Task: estimate the r2SCAN result for TiZrHf₂O₈ in Imm2, #44.
Answer: computed band gap 3.01 eV

Q: What does B3PW91 give for CaCl2 in Pbcn?
A: The computed band gap is 7.50 eV.
Measurements on CaCl2 (Pnnm) find a band gap of 10.5 eV (single crystal, XPS and quantum yield).

Task: estimate the HSE06 result for AuAlS2 in I-42d.
Answer: computed band gap 1.93 eV

Q: What does AM05 give for Bi₃SnHf₂ in P4̄m2, #115?
A: The computed band gap is 0.00 eV.